Computed values

| Compound | Symmetry | Functional | Remark | Magnetic moment [μB per atom] |
|---|---|---|---|---|
| In2SiSe5 | Pc | r2SCAN+rVV10 | - | 0.00 |
| LaInGa2O6 | P-31m | r²SCAN | - | 0.00 |
| PbPtPr | F-43m | PBEsol | 4f moments left out | 0.00 |
| Sc2Mg3N4 | P-3m1 | r²SCAN | - | 0.00 |